1. MgCdS2 (space group P3m1), (11-20) surface, 8.2 Å film: PBE0@PBE calculated E_gap 4.22 eV
2. As1 P1 Ru2 (100) (space group #31), 8.0 Å thick: PBE work function 4.80 eV
3. Hf2 O8 Ti1 Zr1 (space group #1): PBEsol static relative permittivity 22.5
4. Al3 Ni5 (space group #65), Cu-for-Ni substitution (next to 6 Al and 7 Ni), 20% Cu-doped, -2% (001) epitaxial strain ({110} in tetragonal indexing): revTPSS density of states within about 0.4 eV of the Fermi energy 0.471 states/eV per atom
5. yttrium dodecaboride (001) (space group #225), 3.7 Å thick: PET-OMAD-S (machine-learned potential) specific surface energy 3.36 J/m^2
6. t-zirconia (100), 3.6 Å thick: LDA (remark: doubtful: it includes the strain energy of another functional's geometry) specific surface energy 1.16 J/m^2; vs observed: ZrO2 (tetragonal, P42/nmc): mean surface energy = 0.9 J/m² (nanostructure, surface enthalpy, nanocrystalline samples, area from XRD crystallite size, oxide melt solution calorimetry)
7. VCrAs2 (space group Pmc21): PET-OMat-S (machine-learned potential) volume per atom 15.4 Å³ per atom
8. cesium magnesium chloride, (11-20)-oriented film, thickness ≈ 7 Å, indices referred to the ordered cell, I substituted for the outermost Cl: PBE average nearest-neighbour interatomic distance 2.784 Å, geometric thickness (center to center of the outermost atoms) 7.957 Å, substituent–host NN distance in the slab 2.860 Å
9. GeSi5 (space group P3m1), neutral Ge vacancy, 24-atom cell, Ge-rich: PET-OMat-S (machine-learned potential) ΔEf 3.41 eV
10. hexagonal-diamond germanium (11-20), 4.0 Å film with H-terminated surfaces: PBE+rVV10L ionisation energy 5.40 eV
11. Mo3 S4 Se4 W1 (space group #160): MACE-MPA-0+D3(BJ) (machine-learned potential) formation energy per atom -0.82 eV/atom
12. Bi2 S2 Sb2 Se3 Te1 (space group #6): PBE+D3(BJ) mixing enthalpy with respect to Pm Bi2Sb2Se3Te3 and Pm Bi2Sb2Se3S3 0.332 meV per atom
13. 6H-ZnS (space group P63mc): PET-OMat-S (machine-learned potential) formation energy per atom -0.82 eV/atom; vs observed: ZnS (β, F-43m): formation enthalpy = -203 kJ/mol
14. magnesium silicon nitride (11-20) (space group #166), 8.5 Å thick: PBE ionisation energy 4.82 eV
15. As1 Br2 Pb2 Rb1 (11-20) (space group #187), 8.6 Å thick: LDA calculated E_gap 0.73 eV
16. vanadium diboride, (11-20)-oriented film, ~8 Å thick, outermost V replaced by Cr: PBE calculated E_gap 0.00 eV